DFT results

Calculations on a sheet of B2PN (+0.8% uniaxial strain along a shortest lattice vector) with GGA-PBE yield a lattice constant a of 2.856 Å, a lattice constant b of 5.044 Å, a mean distance to the nearest neighbour of 1.567 Å, a height between the outermost atoms of 0.000 Å, a shortest distance from N to its first shell of neighbours of 1.457 Å and a longest distance from N to its first shell of neighbours of 1.566 Å.
Calculations on galena (PbS) (space group No. 225) ((001) plane strained biaxially by +2.25%) with revPBE yield a calculated smallest direct gap of 0.657 eV. In experiments on unstrained PbS (rocksalt, Fm-3m), the smallest direct gap is 0.41 eV (300 K, direct).
Calculations on GaInAsBi (space group No. 160) (at the lattice parameters of GaInAsSb) with GGA-PBE (remark: without LO-TO splitting) yield a top optical phonon of 236 cm-1.
Calculations on a freestanding sheet of Hf₂PtS₅Se with GGA-PBE (remark: doubtful) yield an electron affinity of 4.83 eV.